Computed values

vdW-DF3-opt2 predicts that Cd1 Cl6 Na1 Rb1 Sn1 in R3, no. 146 has a calculated Eg (direct) of 2.732 eV.
PBEsol predicts that In2AlSb3 in P3m1 has a volume of 32.7 Å3/atom.
r²SCAN+D3(BJ) predicts that Lu3 O12 W1 Y3 in R3, no. 146 has a volume of 13.0 Å3/atom.
HSE06 gives F5 Sr1 Ti1 in C2/c, no. 15 (at 6 GPa) a volume of 13.7 Å3/atom.